- rock-salt InN (Fm-3m), F substituting for N, 12.5% F: HSE calculated gap between filled and empty levels 0.000 eV